Within GW (G0W0@PBEsol), trigonal Zn2SSe [P3m1, trigonal] (biaxial ε∥ = +3%, (0001) plane) is found to have a computed smallest direct gap of 2.510 eV.

Within r2SCAN, Cd3MgCo2O6 [P31m] (remark: not the ground state) is found to have an energy of formation of -1.37 eV per atom.

monoclinic SnPb3Se3Te [Pm, monoclinic] was studied in LDA, where its volume equals 28.2 Å³ per atom.

rhombohedral CuTlF4 [R-3m, rhombohedral] was studied in SevenNet-l3i5 (machine-learned potential), where its volume equals 13.9 Å³ per atom.

hexagonal Sc2GaAlO6 [P-6m2, hexagonal] was studied in SevenNet-l3i5 (machine-learned potential) (remark: without LO-TO splitting), where its top optical phonon equals 686 cm⁻¹.

Sc2GaAlSe6 [R3] was studied in MACE-MPA-0 (machine-learned potential), where its lowest optical phonon at the zone centre (negative if imaginary) equals 67.01 cm⁻¹.

rhombohedral AsScSe2Te [R3m, rhombohedral] was studied in MACE-MPA-0 (machine-learned potential) (remark: doubtful: it includes the strain energy of another functional's geometry), where its energy of formation equals -0.70 eV per atom.

InGa3TeSe3 [P3m1] (+3% biaxial strain in the (0001) plane) was studied in PBE+D3(BJ), where its lattice constant a equals 4.023 Å, its lattice constant c equals 15.91 Å, its density equals 5.125 g/cm³, its mean distance to the nearest neighbour equals 2.569 Å, its shortest distance from Se to its first shell of neighbours equals 2.552 Å and its longest distance from Se to its first shell of neighbours equals 2.559 Å.

orthorhombic CoAgCu2 [Pmm2, orthorhombic] (under uniaxial strain of +1.6% in the [001] direction) was studied in AM05, where its computed band gap equals 0.00 eV.

Within LDA, monoclinic CoPt2NiSi4 [Pm, monoclinic] is found to have a density of states within about 0.2 eV of the Fermi level of 0.300 states/eV per atom.

Within rev-vdW-DF2, trigonal HfTaNbC3 [P3m1, trigonal] is found to have a density of states within about 0.2 eV of the Fermi level of 0.266 states/eV per atom.

trigonal Hf2S3Se [P3m1, trigonal] (+2.25% [0001]/[11-20] shear strain) was studied in LDA (remark: doubtful), where its mean electron mass equals 0.56 electron masses.